| formula | system | theory | remark | ε$_{⊥}$^S (static, E ⊥ c) | static relative permittivity ε$_{r}$ along c at constant strain |
|---|---|---|---|---|---|
| wurtzite-structure ZnO with 50% of its cation sites occupied by Mg | (0001) film, biaxial strain ε = +1%, one quasi-random cation arrangement in a Zn$_{24}$Mg$_{24}$O$_{48}$ cell | r2SCAN+rVV10 | not checked against measurements | 6.79 | 8.12 |
| zinc- and tantalum-codoped wurtzite AlN, with 16.7% and 8.33% of cation sites occupied, respectively | zero external stress, random alloy modelled by one Al$_{36}$Zn$_{8}$Ta$_{4}$N$_{48}$ SQS | HSE06 | - | 8.86 | 10.67 |
| wurtzite AlN with Gd on 25% of the cation sites | stress-free, one quasi-random Al36Gd12N48 cell | r2SCAN | - | 10.24 | 12.63 |
| magnesium- and hafnium-codoped wurtzite Al$_{0.75}$Sc$_{0.25}$N, with 4.17% and 4.17% of cation sites occupied, respectively | zero external stress, random alloy modelled by one Al$_{32}$Sc$_{12}$Hf$_{2}$Mg$_{2}$N$_{48}$ SQS | r2SCAN+rVV10 | - | 9.28 | 12.63 |
| wurtzite AlN with Mg on 8.33% of the cation sites and Ti on 8.33% of the cation sites | (0001) film at -2% biaxial strain, one quasi-random Al40Mg4Ti4N48 cell | PBEsol | not checked against measurements | 8.85 | 11.05 |
| calcium- and zirconium-codoped wurtzite AlN, with 8.33% and 8.33% of cation sites occupied, respectively | (0001) film, biaxial strain ε = -3%, one quasi-random cation arrangement in an Al$_{40}$Ca$_{4}$Zr$_{4}$N$_{48}$ cell | PBEsol | not checked against measurements | 9.35 | 11.32 |
| wurtzite Al$_{0.67}$Sc$_{0.33}$N alloyed with Zn at 2.08% of the metal sites and O at 2.08% of the non-metal sites | zero external stress, random alloy modelled by one Al$_{31}$Sc$_{16}$ZnN$_{47}$O SQS | r2SCAN+rVV10 | - | 9.42 | 13.87 |
| wurtzite AlN with Lu on 16.7% of the cation sites | (0001) film at +3% biaxial strain, one quasi-random Al40Lu8N48 cell | LDA | not checked against measurements | 9.44 | 12.65 |